First-principles data

| Formula | Symmetry | Case | Method | Remark | Result |
|---|---|---|---|---|---|
| Ge(100)-(2×1) with 0.5 ML OH and 0.5 ML H (one of each on every dimer, OH all on one side of the row) | - | band of the Ge-O stretch of OH bonded to Ge (2 modes per cell) at the reacting site before the step O-H* + HfCl4 → O-HfCl3* + HCl, slab model with a cell area of 1.3 nm² | r2SCAN+rVV10 | - | mean length of the stretching bonds 1.805 Å; Cartesian force constant between the bond's two atoms (along the bond) 18.8 eV/Å² |
| reaction FeF2(CO)4(g) → FeF(CO)4(g) + F(g) | - | - | B2GP-PLYP-D3(BJ)//ωB97X-D3(BJ) | not checked against measurements; the double hybrid and the other functionals disagree; a ground state's spin is unsure | bond dissociation energy at 0 K 2.47 eV |
| gas-phase reaction CF3I → CF3 + I | - | - | a collision-limit estimate on r2SCAN-D4//PBE0-D3(BJ) | not checked against measurements | log10 of an upper bound on the high-pressure rate constant in s⁻¹ (200 °C) -6.1; log10 of an upper bound on the high-pressure rate constant in s⁻¹ (300 °C) -2.1; log10 of an upper bound on the high-pressure rate constant in s⁻¹ (400 °C) 0.6 |
| amorphous InGaZnO4 | - | Zn atom (neighbours O at 1.97, 1.99, 2.06 and 2.19 Å; H at 1.68 Å; nearest metal Zn at 2.75 Å; 1.68 Å from the defect) at interstitial H (charge -1; as H on metal; nearest metals Zn at 1.7 Å, Zn at 1.8 Å, In at 2.2 Å, Zn at 2.5 Å and In at 3.2 Å) | r2SCAN | not checked against measurements; a learned potential made the glass; usually not the lowest form at this charge; without the cell's charged background, about 0.2 eV higher per unit of positive charge; with the core hole its sign may differ | initial-state Zn 1s binding-energy shift (relative to its element's mean in the defect-free film) 0.49 eV; initial-state Zn 1s binding-energy shift (relative to the same atom without the defect) 0.06 eV |
| MgO | - | O-site Se, charge state q = 0 | r2SCAN | - | displacement of Se from the lattice site 0.00 Å |
| Au | Fm-3m | slip by 1/6[11-2] on (111), beside an intrinsic fault, as in twinning | r2SCAN | not checked against measurements | unstable stacking fault energy (relaxed only along the normal, relative to the perfect crystal) 90.4 mJ/m²; fraction of the slip at the energy's maximum (relaxed only along the normal) 0.5; greatest restoring stress (relaxed only along the normal) 1.11 GPa; fault energy after the whole slip (relaxed only along the normal, relative to the perfect crystal) 31.4 mJ/m² |
| SiO2(101) (α-cristobalite, single SiOH: 4.9 nm⁻²) | - | Cl atom (in Cl3H2MoN; bonded to Mo; accepting 2 H bonds from O) of the adsorbed product of the step O-MoCl4* + NH3 → O-MoCl3(NH2)* + HCl (earlier: MoCl5 binds at O-H and loses Cl as HCl), surface coverage 0.61 nm⁻² | r2SCAN+rVV10 | the product may have lower forms | bond length Cl-Mo 2.41 Å; shortest hydrogen-bond length from H to its acceptor (accepted from O) 2.37 Å; height above the adsorbate-free surface's top heavy atom 2.1 Å |
| bare Ru(0001) | - | C atom (in C5H7CuO2; bonded to H and 2 C, and to Ru of the surface) of the adsorbed product of the step Cu(acac)2 → Cu(acac)* + acac*, coverage 0.99 per nm² | r2SCAN+rVV10 | the product may have lower forms | bond length C-H 1.09 Å; shortest bond length C-C 1.43 Å; longest bond length C-C 1.45 Å; bond length C-Ru (to the surface) 2.28 Å; height above the adsorbate-free surface's top heavy atom 2.3 Å |
| interstitial H near the interface of amorphous Al2O3 on amorphous In3GaZn2O8 | - | 0.5 Å into the amorphous In3GaZn2O8 from interface 1, bonded to 1 O at charge +1, bonded to 1 In + 1 Zn at charge -1 | HSE06 | one site in one model; one charge is only metastable; its depth differs with its charge; this method missed its lab check; includes rebonding | mass-weighted displacement ΔQ between the charge states (+1/0) 8.7 amu^½ Å |
| HBr on clean Si0.5Ge0.5(100)-p(2×2) with buckled dimers | - | coverage 0.82 per nm², reacted: split into Br (on Si) and H (on Ge), 1 Br-H bond opened | RPBE-D3//r2SCAN+rVV10 | the same calculation in r2SCAN+rVV10 missed its lab check; one random arrangement of the alloy; other products may be lower | reactive adsorption energy from the gas (negative if exothermic) -2.08 eV |
| amorphous In-Ga-Zn oxide (In:Ga:Zn = 3:1:1) | - | O atom (bonded to 1 In, 1 Ga and 1 Zn; 3.15 Å from the defect) at an O vacancy holding two H (charge +2; as one H on metal and a hydroxyl; the missing O was bonded to 2 In and 2 Zn; nearest metals In at 2.0 Å, Zn at 2.2 Å, In at 2.4 Å, Zn at 2.7 Å and Zn at 3.1 Å) | r2SCAN | not checked against measurements; a learned potential made the glass; without the cell's charged background, about 0.2 eV higher per unit of positive charge; with the core hole its sign may differ | initial-state O 1s binding-energy shift (relative to its element's mean in the defect-free film) 0.46 eV; initial-state O 1s binding-energy shift (relative to the same atom without the defect) 0.22 eV |
| 8-formula-unit cell of brookite TiO2 with 2 Ge substituted for Ti | - | single quasi-random supercell, zero stress | LDA | the same calculation in r2SCAN+rVV10 missed its lab check; these methods wrongly put other TiO2 phases below rutile; the brookite cell's phonons weren't tested | energy relative to the rutile phase -9.7 meV per formula unit |
| amorphous Si28B6P4O75 (BPSG, 3 B : 2 P : 14 Si) | - | reaction P-O + HF → P-F + H-O of one molecule with one P-O bond, at a representative 1.56 Å P–O bond, attacked P coordinated by 4 O, leaving O by 1 P and 1 Si, P–O–Si angle 151° | r2SCAN on r2SCAN+rVV10 geometries | not checked against measurements; the glass is a bond-switching model | energy of the molecule beside the bond before it reacts (relative to the free gas and the empty glass) -0.43 eV |
| gaseous GeClBr2 | - | name: dibromochlorogermyl radical | ωB97X-D3(BJ) | - | Ge-Cl distance 2.142 Å; Ge-Br distance (center to ligand) 2.292 Å; Br-Ge-Br angle 109 degrees; Br-Ge-Cl angle 108 degrees |
| an O vacancy near the interface of orthorhombic Hf0.5Zr0.5O2(100) on amorphous SiO2 | - | 0.7 Å into the orthorhombic Hf0.5Zr0.5O2 from interface 1, total charge 0, reaction: the O vacancy + H2 → 2 H on its cations | r2SCAN | one path at one site in one model; the H2 is bound to the site; a doubtful saddle; no saddle lies above both ends; more than one step, with one saddle converged; not checked against measurements | energy of the transition state relative to the neutral site alone and H2 in the gas 0.63 eV |
| gas-phase AlH(CH3)2···SiH2I2 adduct formed prior to ligand exchange to AlH(CH3)I and SiH2ICH3 | - | spin-zero state | PBE0-D3(BJ)//ωB97X-D3(BJ) | not checked against measurements | enthalpy at 298 K relative to the separated reactants -31.4 kJ/mol |
| HCl on freestanding 1L-WS2 | - | undissociated, 0.72 molecules/nm² | r2SCAN+rVV10 | not checked against measurements | adsorption energy (negative if bound) -0.16 eV |
| β-Si3N4 | P6_3/m | complex formed by interstitial O and Si-site Al, charge +1, spin 1, about C1 symmetry, nucleus: O with 1 N at 1.45 Å and 1 Al at 1.92 Å, part of the defect, 3.63 Å from the atom with the most spin | HSE06 | - | isotropic ¹⁷O hyperfine coupling a -18.0 MHz; axial ¹⁷O hyperfine coupling b (A∥ = a + 2b) -36.2 MHz; net spin on the atom (in its Voronoi cell) 0.413 electrons; net s spin on the atom (in its PAW sphere) 0.007 electrons; net p spin on the atom (in its PAW sphere) 0.368 electrons |
| a-InGaZnO (In:Ga:Zn = 2:1:2) | - | Ga atom (bonded to 5 O; 4.00 Å from the defect) at an O vacancy (charge 0; the missing O was bonded to 2 In and 2 Zn; nearest metals Zn at 1.6 Å, Zn at 1.7 Å, In at 1.9 Å, In at 2.6 Å and Ga at 3.4 Å) | r2SCAN | not checked against measurements; a learned potential made the glass; with the core hole its sign may differ | initial-state Ga 1s binding-energy shift (relative to its element's mean in the defect-free film) -0.10 eV; initial-state Ga 1s binding-energy shift (relative to the same atom without the defect) -0.09 eV |
| reaction (MeCp)* → cyclo[C(CH2)CHCHCHCH]* + H* on Sc/Si-terminated ScSi(010) (axes c < a < b) | - | - | harmonic transition-state theory on r2SCAN+rVV10//rev-vdW-DF2 | the same calculation in rev-vdW-DF2 missed its lab check on barriers | log10 of the forward rate constant in s⁻¹ (200 °C) 3.5; log10 of the forward rate constant in s⁻¹ (300 °C) 5.2; log10 of the forward rate constant in s⁻¹ (400 °C) 6.3; log10 of the backward rate constant in s⁻¹ (300 °C, per site at unit coverages) 3.9 |
| AuAl2 | Fm-3m | Al-site Cl | RPBE + defect scattering theory | not checked against measurements; spin-orbit coupling would change it | residual resistivity in the dilute limit 15.9 μΩ cm per at.% |
| tantalum on the Al sublattice at the Σ3 (112)[1-10] symmetric tilt grain boundary in RuAl with the CsCl structure | - | solute coverage of 2.29 nm⁻² | LAK + Landauer transport | the same calculation in r2SCAN missed its lab check on pure metals' clean boundaries; may not be converged | specific resistance added to the clean boundary's 0.065 fΩ m²; specific resistance 0.762 fΩ m²; mean electron reflection probability 51.0 %; Landauer conductance per area 0.6692 ×10¹⁵ S/m² |
| titanium-doped Hf0.5Zr0.5O2 in the polar Pca2_1 phase, Ti on 6.25% of cation sites | - | (001) film biaxially strained by +3%, one Hf15Zr15Ti2O64 SQS, P reversal in 32 f.u., lowest path found, path unconstrained | HSE06 on r2SCAN+rVV10 geometries | not checked against measurements; the path passes a structure below both polar states; its saddle is one of uniform reversal | switching barrier 1.1 meV per formula unit |
| polar o-ZrO2 with 9.38% of the cations replaced by Mg and 4.69% of the O sites left vacant as compensation | - | cell and ions relaxed to zero stress, single Zr29Mg3O61 SQS cell, single-domain state, 1 along the long axis, 3 along P measured from the fluorite phase | LDA | not checked against measurements; a more distorted form of the stress-free polar phase is lower | elastic constant C44 55 GPa; elastic constant C55 68 GPa; elastic constant C66 80 GPa |